First-principles data

Task: estimate the a calculation of effective masses (r2SCAN on HSE06's structure, without spin-orbit coupling) result for trilead tetraoxide in No. 55.
Answer: splitting between the spin-up and spin-down conduction band minima 0.00 eV, energy separation to the next conduction band at the CBM 0.02 eV, smallest energy separation to the next band among states near the valence band maximum 0.55 eV, minimum eigenvalue of the hole effective-mass tensor 0.55 m₀, mh* along the heaviest direction 1.40 m₀ and depth of the highest opposite-spin valence state below the valence band maximum 0.00 eV

Q: What does GGA-PBEsol give for the Li-Ba-Au compound Li₂BaAu₃ in No. 63?
A: The B0 is 40 GPa.

Q: What does r²SCAN give for Ca₃InN₃ (calcium indium nitride) in No. 176?
A: The shear elastic modulus is 52 GPa and the Young's modulus E is 129 GPa.

Q: What does r²SCAN give for Y₃In₂Ga₃O₁₂ (yttrium indium gallium oxide) in No. 230?
A: The fully quasi-harmonic mean linear thermal expansivity at T = 300 K computed with r2SCAN is 7.4 ppm/°C and the absolute ratio of negative- to positive-Grüneisen mode contributions to thermal expansion at 300 K, calculated with r²SCAN is 0.00 %.